First-principles data

| Formula | Space group | Method | Absolute value of the nuclear quadrupole coupling constant of aluminum [MHz] | Highest-frequency Al NQR line [MHz] |
|---|---|---|---|---|
| Pd6ZnAl | P4/mmm | r²SCAN | 0.806 | 0.242 |